According to DFT-PBEsol, a (100) slab of Al3MoTi2 [No. 65] (8.1 Å film) has a density of electronic states g(E) within roughly 0.2 eV on either side of the Fermi level of 0.614 states/eV per atom.